{"formula": "the reaction Ta((CH3)3CN)(N(CH3)2)3* → Ta(N(CH3)2)3* + (CH3)3CN* on Al-terminated Al3Ta(110)", "xc": "RPBE//rev-vdW-DF2", "transition-state energy referenced to the vapor-phase reactant [eV]": 1.91}
{"formula": "beta-silicon nitride", "sg": "P63/m", "case": "H–C defect pair (H_i–C_Si), net spin 0 μB at charge +1 and 1 μB at charge 0", "xc": "DD-r2SCAN", "remark": "one charge is never the lowest (negative U); one vibration describes it poorly; such barriers missed their lab check, and real ones can be far lower", "Marcus-theory energy barrier to electron capture, initial charge +1 [eV]": 1.17, "classical activation energy for hole capture at charge 0, from the CC diagram [eV]": 1.93, "Marcus hole-capture barrier, q = 0 [eV]": 0.99}
{"formula": "methylated amorphous SiO2 with 2.8 × 10¹⁴ Si-CH3/cm² and 1.4 × 10¹⁴ OH/cm² (SiOCH model)", "case": "butylsilane adsorbed, 1.45 nm² cell", "xc": "transition-state theory on HSE06-D3(BJ)//r2SCAN+rVV10", "remark": "not checked against measurements; one patch of a glass that a learned potential made; the slab may have a lower form", "activation energy for molecular desorption from the Arrhenius equation at 250 °C [eV]": 0.62, "log10(k_des/s⁻¹) for molecular desorption at 150 °C": 10.0, "log10(k_des/s⁻¹) for molecular desorption at 250 °C": 11.4, "log10(k_des/s⁻¹) for molecular desorption at 350 °C": 12.4, "log10(k_des/s⁻¹) for molecular desorption at 450 °C": 13.0}
{"formula": "gas-phase dissociation BH2Ph⁻ → BHPh + H⁻", "xc": "ωB97M-V//ωB97X-D3(BJ)", "remark": "not checked against measurements", "ΔE_diss(0 K) [eV]": 4.25}
{"formula": "(2×2)-O/Ru(0001) (0.25 ML, hcp hollow)", "case": "C atom (in C4F5; bonded to 2 F and C, and to Ru of the surface) of reacted hexafluorobutadiene (split into F (on Ru) and C4F5 (on O and Ru)), coverage 0.99 per nm²", "xc": "PBEsol ΔSCF on r2SCAN+rVV10 geometries", "remark": "its lab check passed, but had no case like this; other products may be lower", "C 1s core-level binding energy relative to EF (calibrated against one experimental peak) [eV]": 287.21}
{"formula": "In-substituted m-phase Hf0.5Zr0.5O2 (P21/c) with an In cation fraction of 18.8% and a compensating O-vacancy fraction of 4.69%", "case": "stress-free, one quasi-random Hf13Zr13In6O61 cell", "xc": "PBEsol", "mean static relative permittivity at constant strain": 18.1, "ε_min^S (static, smallest principal value)": 15.5, "intermediate principal static dielectric constant at constant strain": 18.7, "maximum principal static dielectric constant, strain-clamped": 20.0}
{"formula": "dissociative ionization of gaseous RuOF2 into RuF2 + O⁺ + 2 e⁻ by electron impact", "xc": "PBE0-D3(BJ)//ωB97X-D3(BJ)", "remark": "not checked against measurements", "thermodynamic threshold energy at 0 K [eV]": 17.75}
{"formula": "In-doped wurtzite Al0.75Sc0.25N with In on 8.33% of cation sites", "case": "stress-free, one quasi-random Al32Sc12In4N48 cell, uniform polarization reversal through the layered hexagonal structure", "xc": "r2SCAN", "remark": "not checked against measurements", "ferroelectric switching barrier [meV per formula unit]": 160.0, "reaction energy of polarization switching, E_final − E_initial, without dopant rearrangement [meV per formula unit]": 9.5, "spontaneous polarisation along c, taken as half the switched charge [μC cm⁻²]": 117.1}
{"formula": "H-covered InP(001)-2×2", "case": "reaction Ga(C2H5)3(g) + H* → Ga(C2H5)2* + C2H6(g) (exchange with a surface group; the molecule's C atom bonds to the surface group's H atom, and the rest of the molecule stays on the surface) at a surface P atom, one H on each dimer, 1.39 nm² cell", "xc": "rev-vdW-DF2//r2SCAN+rVV10", "remark": "not checked against measurements", "binding energy before reaction (negative if bound) [eV]": -1.11, "reaction energy after desorption of the gaseous product, relative to the separated reactants [eV]": -1.53, "reaction energy from separated reactants to adsorbed products, before desorption [eV]": -1.39}
{"formula": "native oxide of molybdenum, modeled as amorphous MoO3 with 4.1 OH per nm²", "case": "reaction butanal → C4H7O* + H* (as an enolate), 1.46 nm² cell", "xc": "optB88-vdW//r2SCAN+rVV10", "remark": "not checked against measurements; one patch of a glass that a learned potential made", "ΔEr for forming the adsorbed products from the non-interacting reactants [eV]": -0.69}
{"formula": "the reaction MoCl3* → MoCl2* + Cl* on Si-terminated tetragonal MoSi2(112)", "xc": "optB88-vdW//rev-vdW-DF2", "remark": "this method puts whole depositions too far uphill", "energy of reaction with all species adsorbed separately [eV]": -0.45}
{"formula": "gaseous CS", "case": "name: carbon monosulfide", "xc": "ωB97M-V without VV10//ωB97X-D3(BJ)", "electric dipole moment [D]": 2.02}
{"formula": "dangling bond of Si3≡Si• type near the Si(001)/HfSiO4 interface", "case": "0.6 Å into the Si from interface 1, the upper (001) face of Si against HfSiO4, total charge 0, reaction: Si• + H2 → Si-H + H", "xc": "HISS", "remark": "one path at one site in one model; the released atom ends up bonded, not free; the products have a lower arrangement; the same calculation in HSE06 missed its lab check", "EFS relative to neutral DB + H2(g) [eV]": 1.07}
{"formula": "aqueous conversion of [Mg(C4H4O6)(H2O)5] (octahedral, singlet, ligand bound by 1 carboxyl O, protonated at alcohol O ×2) to [Mg(C4H4O6)(H2O)3] (octahedral, singlet, ligand bound by 1 alcohol OH and 2 carboxyl O, protonated at alcohol O and coordinated alcohol O)", "case": "balanced by liquid water; ligand, in any protonation state: L-tartrate", "xc": "LC-ωPBE-D3(BJ)/SMD//B3LYP-D4 with no outer waters", "remark": "not checked against measurements", "standard Gibbs free energy change at 25 °C [kJ mol⁻¹]": -16.9}
{"formula": "Cu at the Σ5 (210)[001] symmetric tilt grain boundary in fcc Al", "case": "substituting on the most compressed Al site, one solute atom per 0.89 nm²", "xc": "r2SCAN", "remark": "this method missed its lab check", "segregation energy ΔE_seg from a bulk Al substitutional site (negative if bound) [eV]": 0.00}
{"formula": "zinc-blende AlP", "sg": "F-43m", "case": "Be on Al's site, charge -1, no free-carrier scattering, 1e20 defects/cm³, 300 K, relaxation-time approximation", "xc": "r2SCAN + T-matrix and Boltzmann transport", "remark": "this method missed its lab check on dopants that give free carriers; the defect's scattering is probably a little low", "cut-off frequency below which phonon modes account for 50% of the lattice heat conduction [THz]": 2.8, "MFP at the 50% point of the phonon thermal conductivity accumulation function [nm]": 250}